DFT results

Compound, Functional, Remark, n-SBH [eV], p-SBH [eV]
YSi on a Ge(110) substrate, r²SCAN with HSE06 band edges, -, 0.436, 0.217
"Ag(111) on top of GaF₃(0001), lattice match 2", r²SCAN+rVV10 with HSE06 band edges, this method failed a lab check: a barrier's change between two metals on one substrate, 2.82, 4.95
CoSi₂(110) on top of MgO(100), r²SCAN+rVV10 with HSE06 band edges, this method failed a lab check: a barrier's change between two metals on one substrate, 3.86, 2.84
Fm-3m VN(100) on F-43m ZnSe(100), r²SCAN+rVV10 with HSE06 band edges, this method failed a lab check: a barrier's change between two metals on one substrate, 0.985, 1.36
Re on an InGaAs₂(110) substrate, r²SCAN with HSE06 band edges, this method failed a lab check: a barrier's change between two contacts on one III–V crystal; this method failed a lab check: a barrier's change between two nitrides or other such compounds on Si or Ge, -0.304, 0.823
Rh(111)/monolayer Sb₂Te₃ contact, r²SCAN+rVV10 with HSE06 band edges, "this method failed a lab check: a barrier's change between two contacts, against spectra", -0.144, 0.878
Ru(101̄1) on top of SrO(100), r²SCAN+rVV10 with HSE06 band edges, this method failed a lab check: a barrier's change between two metals on one substrate, 2.23, 2.54
CoB(001) on top of Zn₂SnO₄(101) [spinel (111)], r²SCAN+rVV10 with HSE06 band edges, this method failed a lab check: a barrier's change between two metals on one substrate, -0.190, 3.01